DFT results

We ran r²SCAN on TaTi<sub>2</sub>Al<sub>4</sub> in I4/mmm and found that its formation energy from the elements is -0.31 eV per atom.

When Ba<sub>2</sub>Au<sub>2</sub>CoO<sub>2</sub>Se<sub>2</sub> in I4/mmm is calculated with r²SCAN, the net magnetization is 0.33 μB per atom.

When NiC2N2SeS in Cm (+3% uniaxial strain along [010], other dimensions held) is calculated with r2SCAN+rVV10 (remark: without LO-TO splitting), the highest Γ-point phonon frequency is 2193 1/cm.

We ran LDA on SnPt2S6 in C2/m (remark: doubtful) and found that its directionally averaged hole effective mass (harmonic mean) is 1.168 m_0.

When BiAuF<sub>6</sub> in Fm-3m is calculated with r2SCAN+rVV10 (remark: doubtful: a missing or small moment may come from starting with too little spin, or none), the formation energy from the elements is -1.70 eV per atom.

When CaBi<sub>2</sub>S<sub>4</sub> in R-3m is calculated with SevenNet-l3i5+D3(BJ) (machine-learned potential), the volume per atom is 24.4 Å^3/atom.

We ran GGA-PBEsol on CsKNa<sub>2</sub>Se<sub>2</sub> in P4mm and found that its formation energy from the elements is -1.08 eV per atom.

We ran GGA-PBEsol on Zn<sub>4</sub>Cd<sub>2</sub>Te<sub>5</sub>Se in Cm and found that its K<sub>0</sub> is 48 GPa.

We ran LDA on GaAl<sub>3</sub>PSb<sub>3</sub> in Cm and found that its volume per atom is 26.3 Å^3/atom.

We ran HSE on chalcopyrite BeSiN<sub>2</sub> (under 10 GPa pressure) and found that its theoretical E<sub>g</sub> is 4.90 eV.

When Ba<sub>4</sub>Mg<sub>4</sub>Cu<sub>3</sub>Ag in I4mm is calculated with PET-MAD-S 1.6 (machine-learned potential), the VRH shear modulus G is 12.86 GPa, the VRH Young's modulus is 33.18 GPa, the highest Γ-point phonon frequency of the simulation cell is 236.6 1/cm, the polycrystalline Poisson's ratio ν (Hill average) is 0.290, the longitudinal acoustic velocity (polycrystalline average) is 3.166 km/s and the polycrystalline transverse sound velocity is 1.721 km/s.

When Au<sub>4</sub>Cd<sub>2</sub>Sn<sub>3</sub>BiSb<sub>2</sub> in I-42m is calculated with MACE-MPA-0 (machine-learned potential) (remark: without LO-TO splitting), the highest Γ-point phonon frequency is 130 1/cm.

When Ir<sub>4</sub>Mg<sub>4</sub>AlB in C2/m is calculated with PET-OMAD-S (machine-learned potential), the volume per atom is 15.6 Å^3/atom.

We ran r²SCAN on Cs<sub>4</sub>TlCl<sub>5</sub> in I4 (under uniaxial strain of +1.2% in the [100] direction) and found that its unit-cell parameter c is 6.950 Å, its volumetric mass density is 3.675 g cm⁻³, its mean nearest-neighbour (NN) spacing is 3.296 Å, its minimum first-shell distance around Tl is 2.985 Å, its maximum distance from Tl to its first-shell neighbors is 3.309 Å and its strain averaged over the two transverse directions is -0.338 %.

When MgNbCuNi in F-43m is calculated with rMS-RPBEl, the density of states within about 0.2 eV of the Fermi energy is 0.470 states/eV per atom and the average Fermi velocity is 2.861 10⁵ m/s.

We ran PET-MAD-S 1.6 (machine-learned potential) on BeSe in P4<sub>2</sub>/mnm and found that its lowest ω<sub>opt</sub>(Γ) (< 0 if imaginary) is 47.29 1/cm, its directionally averaged lattice thermal conductivity κ<sub>L</sub> at 300 K is 39.48 W/mK, its phonon thermal conductivity perpendicular to the c-axis at 300 K is 32.46 W/mK, its lattice thermal conductivity in the c direction at 300 K is 53.53 W/mK and its κ<sub>l</sub>,avg (300 K, no isotope scattering) is 52.71 W/mK.

When TaNbWMo in P4mm is calculated with PET-OMat-S (machine-learned potential), the volume per atom is 17.0 Å^3/atom.

We ran LDA on TiAl2Si2 in P-3m1 and found that its density of states within about 0.2 eV of the Fermi energy is 0.317 states/eV per atom.

When IrNi in R-3m is calculated with r²SCAN, the ab-plane ρ × λ is 4.536 10⁻¹⁶ Ω m² and the ρλ along the c-axis is 3.917 10⁻¹⁶ Ω m².

When MgPb2SnS4 in P2/m (+2.4% uniaxial strain along [100]) is calculated with r²SCAN, the maximum distance from Mg to its first-shell neighbors is 2.761 Å and the strain averaged over the two transverse directions is -0.691 %.

When LiLu<sub>2</sub>AuO<sub>2</sub>Te<sub>2</sub> in P-4m2 is calculated with revTPSS (remark: doubtful), the directionally averaged hole effective mass (harmonic mean) is 0.411 m_0.

We ran GGA-PBEsol on CdGa<sub>2</sub>SiAs<sub>4</sub> in I-42m (remark: without LO-TO splitting) and found that its highest Γ-point phonon frequency is 384 1/cm.

When Al<sub>3</sub>GaTe<sub>6</sub> in P1 is calculated with SevenNet-0 (machine-learned potential), the VRH shear modulus G is 11.06 GPa, the VRH Young's modulus is 28.27 GPa, the highest Γ-point phonon frequency of the simulation cell is 313.4 1/cm, the alloy formation enthalpy from the Imm2 parent compounds Al<sub>2</sub>Te<sub>3</sub> and Ga<sub>2</sub>Te<sub>3</sub> is -3.501 meV/atom, the polycrystalline Poisson's ratio ν (Hill average) is 0.278 and the longitudinal acoustic velocity (polycrystalline average) is 2.790 km/s.

We ran GGA-PBEsol on TiV<sub>2</sub>Mn<sub>3</sub> in P4/mmm and found that its volume per atom is 11.8 Å^3/atom.